First-principles data

At the DD-r2SCAN level, a nearest-neighbor Si_{Hf}–Va_{O} pair in monoclinic HfO2 (O site with Hf coordination number 3 and average bond distance 2.08 Å, supercell moment 0 μB for charge -2, 1 μB for charge -3, metastable atomic arrangement for charge -2) (remark: it has rearranged away from the named sites; one charge is never the lowest (negative U)) shows a transition level above valence band (-2/-3) of 5.37 eV and a transition level below conduction band (-2/-3) of 1.21 eV.